Task: estimate the hybrid DFT (HSE06) result for MoIr3 [P6_3/mmc] (+2.4% biaxial strain in the (11-20) plane).
Answer: wavenumber of the lowest-lying optical phonon at the Brillouin zone centre (negative if imaginary) 93.77 1/cm

Task: estimate the HSE06+D3(BJ) result for ZrSn2S2Se4 [C2/m].
Answer: CBM effective mass 0.77 m_e

Task: estimate the DFT (r2SCAN) result for Cs2NiPdCoS4 [C2/m].
Answer: CBM effective mass 1.07 m_e

Q: What does DFT (r2SCAN) give for RbZn2AlS4 [I-42m] (remark: doubtful)?
A: The hole effective mass mh* harmonically averaged over directions is 1.871 m_e.

Task: estimate the PET-MAD-S 1.6 (machine-learned potential) result for Rb4ZnAs2 [R-3m].
Answer: isotropic shear modulus μ (Hill approximation) 6.59 GPa, isotropic Young's modulus in the Voigt–Reuss–Hill (VRH) scheme 17.20 GPa, elastic modulus C11 24.06 GPa, elastic modulus C12 9.56 GPa, elastic modulus C13 8.10 GPa and elastic modulus C33 33.01 GPa

Task: estimate the hybrid DFT (HSE06) result for SnGeSi [P3m1] (+2% biaxial strain in the (0001) plane, other dimensions held).
Answer: wavenumber of the lowest-lying optical phonon at the Brillouin zone centre (negative if imaginary) 50.17 1/cm

Q: What does DFT (r2SCAN) give for L12 Pt3In [Pm-3m] (+1.2% uniaxial strain along [001])?
A: The ρ is 17.92 g/cc, the average nearest-neighbor distance is 2.826 Å, the distance from indium to the closest atom in its first coordination shell is 2.826 Å, the longest In–X distance (X = first-shell neighbor) is 2.849 Å and the average lateral strain is -0.440 %.
As measured, unstrained Pt3In (yixunite, Pm-3m) has a density of 18.33 g/cm³.

Task: estimate the DFT (r2SCAN) result for ordered KNa0.5Li0.5Te0.5Se0.5 [I2_12_12_1].
Answer: unit-cell parameter a 6.785 Å, cell parameter along the b axis 6.846 Å, unit-cell parameter c 15.44 Å, ρ 2.914 g/cc and average nearest-neighbor distance 3.051 Å

Task: estimate the r2SCAN+D3(BJ)-ATM result for KAg3HfSe4 [P-43m] (remark: without LO-TO splitting).
Answer: top zone-centre optical mode 254 1/cm

Q: What does DFT-PBEsol give for HfPdSi [P-6m2]?
A: The Debye temperature ΘD from the average sound velocity is 363.3 K.

Task: estimate the evGW@r2SCAN result for BaIn2P2 [P6_3/mmc].
Answer: calculated smallest direct gap 0.736 eV

Q: What does TASK give for ZrSn2S3Se3 [P3m1] (+1% biaxial strain in the (0001) plane, other dimensions held)?
A: The calculated smallest direct gap is 1.677 eV.